First-principles data

PBEsol+D3 gives the (110) surface of NaBa2O6I in Fm-3m (8.8 Å film) (remark: doubtful: it includes the strain energy of another functional's geometry) a surface energy γ of 1.1 J/m^2.
DFT-HSE06 gives a neutral Pt vacancy (14-fold site) in Sc₄Pt₃Ag in R-3m (32 atoms per supercell, pure elements as reference) (remark: doubtful: it includes the strain energy of another functional's geometry) an E_f of 2.9 eV.